Calculated properties

compound & case & method & remark & result \\
\hline
a-Si$_2$N$_2$O slab carrying 1.7 NH$_2$, 3.4 OH and 3.4 NH per nm² of surface & etch step (*NH)(*O)SiF2 + HF(g) + H2O(g) → (*O)SiF3···*NH2 + H2O(g) (HF adding across the Si-N back bond, with H2O as the proton's relay; once the site has reacted with 1 HF), at the Si initially coordinated to two F (1.58, 1.60 Å), one O (1.62 Å) and one N (1.68 Å), 1.18 nm² surface cell & r2SCAN+rVV10 & not checked against measurements; one patch of a glass that a learned potential made; one site of one small amorphous model; the surface is metastable, as it has a lower form & co-adsorption energy of both molecules before reaction (negative if bound) -1.34 eV \\
Co(C$_5$H$_5$)$_2$ in the solid state & molecular crystal, space group P21/c, Z = 2 in the primitive cell, hypothetical structure based on the Fe analogue & r2SCAN-D4//rev-vdW-DF2 & the same calculation in rev-vdW-DF2 missed its lab check on differences between like compounds & static sublimation energy (no vibrations) 75.4 kJ/mol; sublimation enthalpy at 298 K 69.8 kJ/mol; D4 dispersion part of the static sublimation energy 47.1 kJ/mol \\
NH$_2$/NH-terminated amorphous Si$_3$N$_4$ (4.3 NH$_2$/nm², 4.3 NH/nm²) & reaction N-H* + Ru(tmm)(CO)3 → N-Ru(CO)3(tmm·H)* (Ru(tmm)(CO)3 = tricarbonyl(trimethylenemethane)ruthenium) at a full inhibitor layer of butylamine (bound by BuNH2 → C4H11N*; 1.7 per nm²), less one molecule per cell,, 10 Pa gas pressure, 1.16 nm² cell & transition-state theory on rev-vdW-DF2//r2SCAN+rVV10 & not checked against measurements; a lower path may exist; from a constrained structure, not a true saddle; its edge-sharing tetrahedra may be unusually reactive; one patch of a glass that a learned potential made; the slab has a lower form; the true top may be higher; with estimated vibrations & log10 of the rate constant of the reaction from the adsorbed state in s⁻¹ (250 °C) 4.5 \\
dissociation of adsorbed CH$_2$CO into adsorbed CHCO and H on Ru(10-11) & - & rev-vdW-DF2 & - & C-H distance in the transition state (breaking bond) 1.58 Å; magnitude of the transition state's imaginary frequency (rigid slab) 919 cm-1; net Bader charge on the adsorbate in the transition state -0.91 e; zero-point correction to the forward barrier -0.17 eV \\